Computed values

[r²SCAN+rVV10] amorphous SiO2 of low density, one H2O molecule, at one cell's bottleneck, centred 3.04 Å from the nearest atom of the undisturbed glass, closest contact H to O 2.51 Å, at the transition state (remark: the glass is a bond-switching model; one of the path's saddles is unconfirmed, so the barrier may be too low; a lower path may be missing): highest harmonic frequency from the guest-only partial Hessian = 3880 cm-1, rigid-host harmonic frequency ω of guest mode 2 (in descending order of frequency) = 3770 cm-1, 3rd highest harmonic frequency of the guest (host atoms fixed) = 1600 cm-1, 4th highest harmonic vibrational wavenumber of the guest in the rigid glass = 300 cm-1, 5th highest harmonic vibrational wavenumber of the guest in the rigid glass = 210 cm-1, 6th highest harmonic vibrational wavenumber of the guest in the rigid glass = 90 cm-1